{"formula": "P atom occupying an Ta site in amorphous Ta₃₆Si₁₄N₅₀", "case": "averaged over sites", "xc": "RPBE on r2SCAN geometries", "remark": "not checked against measurements; a learned potential made the glass; only 1 site gave a value", "substitutional defect formation energy (bulk P and bulk Ta reservoirs) [eV]": 1.98}
{"formula": "N_Ti defect 1.0 Å beneath the Si-terminated (111) surface of C54-TiSi₂", "case": "nitrogen atom shifts off its nominal site on relaxing, crystal axes a < b < c", "xc": "BEEF-vdW on rescaled rev-vdW-DF2 geometries", "remark": "the same calculation in rev-vdW-DF2 missed its lab check on pure metals; the clean surface is partly reconstructed", "formation energy of substitutional N at the Ti site relative to NH₃(g) − 3/2 H₂(g) and Ti(s) [eV]": 2.28, "segregation energy relative to the equivalent site 4.7 Å below the surface (negative if this site is favored) [eV]": -2.28}
{"formula": "P in place of one Al atom in the top plane of the Al-terminated NiAl(100) surface", "xc": "r2SCAN+rVV10 on rescaled rev-vdW-DF2 geometries", "remark": "the same calculation in rev-vdW-DF2 missed its lab check on pure metals; the clean slab may be magnetic; metastable, as the impurity lies lower away from the site", "formation energy of substitutional P at the Al site relative to PH₃(g) − 3/2 H₂(g) and Al(s) [eV]": -0.15}
{"formula": "Al/Rh-terminated RhAl(110) with one Rh atom 0.2 Å below the surface replaced by Ta", "xc": "RPBE on rescaled rev-vdW-DF2 geometries", "remark": "the same calculation in rev-vdW-DF2 missed its lab check on pure metals", "formation energy of substitutional Ta on the Rh site (referenced to the elemental solids) [eV]": 2.86, "segregation energy relative to the equivalent site 4.3 Å below the surface (negative if this site is favored) [eV]": -0.57}
{"formula": "C-substituted RuAl(100) (Al-terminated, one Al → C, site depth 2.8 Å)", "case": "C displaced from the lattice site after relaxation", "xc": "r2SCAN+rVV10 on rescaled rev-vdW-DF2 geometries", "remark": "the same calculation in rev-vdW-DF2 missed its lab check on pure metals", "substitution energy E_subst with CH₄ gas minus 2 H₂ as the C source and solid Al as the Al sink [eV]": 5.06, "segregation energy relative to the equivalent site 5.8 Å below the surface (negative if this site is favored) [eV]": -0.20}
{"formula": "Ta in place of one Ni atom 0.7 Å below the Ni-terminated δ-Ni2Si(100) surface", "case": "axes b < a < c", "xc": "rev-vdW-DF2", "remark": "this method missed its lab check on pure metals; the clean slab may be magnetic; a host atom moved far off its site", "E_f(Ta_Ni) vs. solid Ta and FM bulk Ni [eV]": 1.48}
{"formula": "Cu_Rh in Rh(111) (site depth 4.3 Å)", "xc": "RPBE on rescaled rev-vdW-DF2 geometries", "remark": "the same calculation in rev-vdW-DF2 missed its lab check on pure metals", "formation energy of substitutional Cu on the Rh site (referenced to the elemental solids) [eV]": 0.46}
{"formula": "Br_Si in RhSi(011) (MnP type, Si termination, depth 1.4 Å)", "case": "lattice parameters b < a < c", "xc": "r2SCAN+rVV10 on rescaled rev-vdW-DF2 geometries", "remark": "the same calculation in rev-vdW-DF2 missed its lab check on pure metals; metastable, as the impurity lies over 1 eV lower away from the site", "E_f(Br_Si) vs. HBr(g) − 0.5 H₂(g) and solid Si [eV]": 3.23}
{"formula": "P in place of one Mo atom 2.4 Å below the Si-terminated Mo3Si(110) surface", "xc": "RPBE on rescaled rev-vdW-DF2 geometries", "remark": "the same calculation in rev-vdW-DF2 missed its lab check on pure metals", "formation energy of substitutional P at the Mo site relative to PH₃(g) − 3/2 H₂(g) and Mo(s) [eV]": 1.11, "segregation energy relative to the equivalent site 4.1 Å below the surface (negative if this site is favored) [eV]": -0.02}
{"formula": "Sn_Ir in Ir(111) (site depth 2.2 Å)", "xc": "BEEF-vdW on rescaled rev-vdW-DF2 geometries", "remark": "the same calculation in rev-vdW-DF2 missed its lab check on pure metals", "substitution energy referenced to solid α-Sn and solid Ir [eV]": 0.41, "segregation energy relative to the equivalent site 4.4 Å below the surface (negative if this site is favored) [eV]": -0.29}
{"formula": "Sn-substituted Al₃Ti(110) (Al-terminated, one Al → Sn, site depth 5.4 Å)", "xc": "BEEF-vdW on rescaled rev-vdW-DF2 geometries", "remark": "the same calculation in rev-vdW-DF2 missed its lab check on pure metals", "substitution energy referenced to solid α-Sn and solid Al [eV]": 0.57}
{"formula": "substitutional F at a lattice site 0.7 Å below the stepped Mo(321) surface", "case": "F displaced from the lattice site after relaxation", "xc": "BEEF-vdW on rescaled rev-vdW-DF2 geometries", "remark": "the same calculation in rev-vdW-DF2 missed its lab check on pure metals; metastable, as the impurity lies lower away from the site", "E_f(F_Mo) vs. HF(g) − 0.5 H₂(g) and solid Mo [eV]": 0.06, "segregation energy relative to the equivalent site 4.0 Å below the surface (negative if this site is favored) [eV]": -3.76}
{"formula": "Al/Sc-terminated Al₃Sc(111) with one Sc atom 4.9 Å below the surface replaced by In", "xc": "r2SCAN+rVV10 on rescaled rev-vdW-DF2 geometries", "remark": "the same calculation in rev-vdW-DF2 missed its lab check on pure metals", "formation energy of substitutional In at the Sc site relative to InH₃(g) − 3/2 H₂(g) and Sc(s) [eV]": 1.60}
{"formula": "C_Si in Ti₅Si₃(0001) (Si/Ti-terminated, site depth 5.1 Å)", "xc": "RPBE on rescaled rev-vdW-DF2 geometries", "remark": "the same calculation in rev-vdW-DF2 missed its lab check on pure metals", "substitution energy E_subst with CH₄ gas minus 2 H₂ as the C source and solid Si as the Si sink [eV]": 3.43}
{"formula": "single P-for-Ta substitution 0.6 Å deep in the N-terminated ε-TaN(10-11) slab", "case": "P displaced from the lattice site after relaxation", "xc": "BEEF-vdW on rescaled rev-vdW-DF2 geometries", "remark": "the same calculation in rev-vdW-DF2 missed its lab check on pure metals", "formation energy of substitutional P at the Ta site relative to PH₃(g) − 3/2 H₂(g) and Ta(s) [eV]": 0.68}
{"formula": "TaSi₂(10-12) slab with one As atom substituted at the Ta site 3.3 Å below its Si-terminated surface", "xc": "r2SCAN+rVV10 on rescaled rev-vdW-DF2 geometries", "remark": "the same calculation in rev-vdW-DF2 missed its lab check on pure metals; metastable, as a structure with a displaced host atom lies lower", "formation energy of substitutional As at the Ta site relative to AsH₃(g) − 3/2 H₂(g) and Ta(s) [eV]": 3.75}
{"formula": "Co/Si-terminated CoSi₂(110) with one outermost Co atom replaced by Sn", "case": "Sn displaced from the lattice site after relaxation", "xc": "BEEF-vdW on rescaled rev-vdW-DF2 geometries", "remark": "the same calculation in rev-vdW-DF2 missed its lab check on pure metals", "substitution energy (Sn taken from solid α-Sn, Co returned to ferromagnetic solid Co) [eV]": 0.51, "segregation energy relative to the equivalent site 3.8 Å below the surface (negative if this site is favored) [eV]": -3.34}
{"formula": "Ta in place of one Si atom 3.0 Å below the Co/Si-terminated CoSi(100) surface", "xc": "r2SCAN+rVV10 on rescaled rev-vdW-DF2 geometries", "remark": "the same calculation in rev-vdW-DF2 missed its lab check on pure metals; the slab may have a lower magnetic state; the clean slab may be magnetic", "formation energy of substitutional Ta on the Si site (referenced to the elemental solids) [eV]": 1.38}
{"formula": "Ta in place of one Ir atom 0.8 Å below the Si-terminated IrSi(011) surface", "case": "axes b < a < c", "xc": "RPBE on rescaled rev-vdW-DF2 geometries", "remark": "the same calculation in rev-vdW-DF2 missed its lab check on pure metals", "formation energy of substitutional Ta on the Ir site (referenced to the elemental solids) [eV]": 1.08, "segregation energy relative to the equivalent site 3.5 Å below the surface (negative if this site is favored) [eV]": 0.32}
{"formula": "Al/Co-terminated CoAl(110) with one Co atom 0.2 Å below the surface replaced by Mo", "xc": "RPBE on rescaled rev-vdW-DF2 geometries", "remark": "the same calculation in rev-vdW-DF2 missed its lab check on pure metals", "E_f(Mo_Co) vs. solid Mo and FM bulk Co [eV]": 1.50, "segregation energy relative to the equivalent site 4.1 Å below the surface (negative if this site is favored) [eV]": -0.70}
{"formula": "Ni/Si-terminated NiSi(111) slab with Sn substituted for one of its top-layer Si atoms", "case": "lattice parameters b < a < c", "xc": "RPBE on rescaled rev-vdW-DF2 geometries", "remark": "the same calculation in rev-vdW-DF2 missed its lab check on pure metals", "substitution energy referenced to solid α-Sn and solid Si [eV]": -0.31, "segregation energy relative to the equivalent site 4.9 Å below the surface (negative if this site is favored) [eV]": -1.58}
{"formula": "In_Pd in Pd(100) (site depth 1.9 Å)", "xc": "rev-vdW-DF2", "remark": "this method missed its lab check on pure metals", "formation energy of substitutional In at the Pd site relative to InH₃(g) − 3/2 H₂(g) and Pd(s) [eV]": -4.12, "segregation energy relative to the equivalent site 3.9 Å below the surface (negative if this site is favored) [eV]": -0.10}
{"formula": "As in place of one Cu atom 1.2 Å below the Cu(110) surface", "case": "As relaxes off the site", "xc": "RPBE on rescaled rev-vdW-DF2 geometries", "remark": "the same calculation in rev-vdW-DF2 missed its lab check on pure metals", "formation energy of substitutional As at the Cu site relative to AsH₃(g) − 3/2 H₂(g) and Cu(s) [eV]": -0.68, "segregation energy relative to the equivalent site 3.7 Å below the surface (negative if this site is favored) [eV]": -0.61}
{"formula": "Si/Ti-terminated TiSi(210) with one Ti atom 0.4 Å below the surface replaced by N", "case": "axes b < c < a, N relaxes off the site", "xc": "r2SCAN+rVV10 on rescaled rev-vdW-DF2 geometries", "remark": "the same calculation in rev-vdW-DF2 missed its lab check on pure metals", "formation energy of substitutional N at the Ti site relative to NH₃(g) − 3/2 H₂(g) and Ti(s) [eV]": 3.05, "segregation energy relative to the equivalent site 5.1 Å below the surface (negative if this site is favored) [eV]": -1.14}
{"formula": "ZrSi₂(021) slab with one Cu atom substituted at the Zr site 1.1 Å below its Si-terminated surface", "case": "axes c < a < b", "xc": "RPBE on rescaled rev-vdW-DF2 geometries", "remark": "the same calculation in rev-vdW-DF2 missed its lab check on pure metals", "formation energy of substitutional Cu on the Zr site (referenced to the elemental solids) [eV]": 2.95, "segregation energy relative to the equivalent site 4.6 Å below the surface (negative if this site is favored) [eV]": -0.78}
{"formula": "NbSi₂(10-12) slab with one I atom substituted at the Nb site 0.7 Å below its Si-terminated surface", "case": "I displaced from the lattice site after relaxation", "xc": "RPBE on rescaled rev-vdW-DF2 geometries", "remark": "the same calculation in rev-vdW-DF2 missed its lab check on pure metals; a host atom moved far off its site", "E_f(I_Nb) vs. HI(g) − 0.5 H₂(g) and solid Nb [eV]": 0.96}
{"formula": "substitutional F at a top-layer Si site of the Si-terminated tetragonal WSi₂(112) surface", "case": "F displaced from the lattice site after relaxation", "xc": "BEEF-vdW on rescaled rev-vdW-DF2 geometries", "remark": "the same calculation in rev-vdW-DF2 missed its lab check on pure metals", "E_f(F_Si) vs. HF(g) − 0.5 H₂(g) and solid Si [eV]": -0.25, "segregation energy relative to the equivalent site 4.4 Å below the surface (negative if this site is favored) [eV]": -3.79}
{"formula": "NiSi₂(111) slab with one O atom substituted at the Ni site 3.8 Å below its Si-terminated surface", "case": "O displaced from the lattice site after relaxation", "xc": "BEEF-vdW on rescaled rev-vdW-DF2 geometries", "remark": "the same calculation in rev-vdW-DF2 missed its lab check on pure metals", "reaction energy for replacing one Ni with O, consuming H₂O(g) and forming H₂(g) and ferromagnetic Ni(s) [eV]": 2.23}
{"formula": "I substituting for one Si atom 2.1 Å beneath the Ru/Si-terminated (110) surface of CsCl-type RuSi", "xc": "r2SCAN+rVV10 on rescaled rev-vdW-DF2 geometries", "remark": "the same calculation in rev-vdW-DF2 missed its lab check on pure metals", "E_f(I_Si) vs. HI(g) − 0.5 H₂(g) and solid Si [eV]": 5.65, "segregation energy relative to the equivalent site 4.2 Å below the surface (negative if this site is favored) [eV]": -0.15}
{"formula": "In_Ru in Ru(10-10) (site depth 4.6 Å)", "xc": "r2SCAN+rVV10 on rescaled rev-vdW-DF2 geometries", "remark": "the same calculation in rev-vdW-DF2 missed its lab check on pure metals", "formation energy of substitutional In at the Ru site relative to InH₃(g) − 3/2 H₂(g) and Ru(s) [eV]": -1.07}
{"formula": "single C-for-Si substitution in the terminating Si plane of PtSi(011)", "case": "lattice parameters b < a < c", "xc": "rev-vdW-DF2", "remark": "this method missed its lab check on pure metals; metastable, as the impurity lies lower away from the site", "substitution energy E_subst with CH₄ gas minus 2 H₂ as the C source and solid Si as the Si sink [eV]": 4.71, "segregation energy relative to the equivalent site 5.1 Å below the surface (negative if this site is favored) [eV]": -0.24}
{"formula": "Si in place of one W atom 4.4 Å below the W(110) surface", "xc": "rev-vdW-DF2", "remark": "this method missed its lab check on pure metals", "formation energy of substitutional Si on the W site (referenced to the elemental solids) [eV]": 0.50}